First-principles data

1. YAlO3 perovskite: PBE-1/2 PBE-1/2 band gap 8.24 eV